| Compound | Method | Remark | Forward reaction barrier relative to the local minimum directly before the TS [eV] | Intrinsic reverse barrier from the local minimum adjoining the transition state on the product side [eV] |
|---|---|---|---|---|
| reaction cyclo[CH(SiCl)CHCHCHCH]* → (Cp)* + SiCl* on CoSi2(110) | non-spin-polarized r2SCAN+rVV10//rev-vdW-DF2 | the same calculation in rev-vdW-DF2 missed its lab check; these minima needn't be the lowest | 0.468 | 1.190 |